| Formula | Symmetry | System | Theory | Remark | p-projected spin magnetization within the atom's PAW sphere [electrons] |
|---|---|---|---|---|---|
| rock-salt magnesium oxide | - | N-for-O substitution next to a Na-for-Mg substitution, charge -1, spin 1/2, about C4v symmetry, nucleus: O with 6 Mg at 2.09 to 2.14 Å, 2.94 Å from the atom with the most spin, mean of 4 alike | HSE | - | 0.014 |
| α-Al2O3 | R-3c | Cl on O's site next to F on O's site, charge -1, spin 1/2, about C1 symmetry, nucleus: O with 4 Al at 1.79 to 2.02 Å, 2.67 Å from the atom with the most spin | HSE | this charge is never the stable one | 0.049 |
| monoclinic hafnium oxide | - | La-for-Hf substitution next to a Sn-for-Hf substitution, charge 0, spin 1/2, about C1 symmetry, nucleus: O with 3 Hf at 2.05 to 2.12 Å, 2.7 Å from the atom with the most spin | HSE | - | 0.022 |
| anatase TiO2 | I41/amd | Al on Ti's site next to interstitial H, charge +1, spin 1/2, about Cs symmetry, nucleus: O with 3 Ti at 1.92 to 1.99 Å, 2.73 Å from the atom with the most spin, mean of 2 alike | HSE | a lower, rearranged state exists | 0.030 |
| α-gallium nitride | - | Sn-for-Ga substitution next to a F interstitial, charge +1, spin 1/2, about C1 symmetry, nucleus: N with 4 Ga at 1.93 to 1.96 Å, 2.74 Å from the atom with the most spin | HSE | - | 0.057 |
| beta-gallium oxide | C2/m | In-for-Ga substitution next to interstitial O, charge -1, spin 1/2, on the Ga site with 6 O at a mean 2.00 Å, about C1 symmetry, nucleus: O with 2 Ga at 1.85 to 1.86 Å and 1 In at 2.11 Å, 2.16 Å from the atom with the most spin | HSE | this charge is never the stable one | 0.172 |
| hafnon (hafnium silicate) | - | La-for-Hf substitution, charge +1, spin 1, about C1 symmetry, nucleus: O with 1 Si at 1.60 Å, 1 Hf at 2.12 Å and 1 La at 2.44 Å, 2.42 Å from the atom with the most spin | HSE | the defect's images may have set the spin's place | 0.076 |
| monoclinic ZrO2 | P21/c | Ga on Zr's site next to Si on Zr's site, charge 0, spin 1/2, about C1 symmetry, nucleus: O with 1 Si at 1.66 Å and 2 Zr at 2.22 to 2.80 Å, 2.13 Å from the atom with the most spin | HSE | a lower, rearranged state exists | 0.324 |
| bixbyite indium oxide | Ia$\bar{3}$ | N-for-O substitution next to a N-for-O substitution, charge +2, spin 1, about C2 symmetry, nucleus: O with 4 In at 2.16 to 2.23 Å, 2.83 Å from the atom with the most spin, mean of 2 alike | HSE | - | 0.020 |
| bixbyite yttrium oxide | - | Zr-for-Y substitution next to interstitial O, charge 0, spin 1/2, on the Y site with 6 O at a mean 2.28 Å, about C1 symmetry, nucleus: O with 4 Y at 2.23 to 2.32 Å, 2.82 Å from the atom with the most spin | HSE | this charge is never the stable one | 0.023 |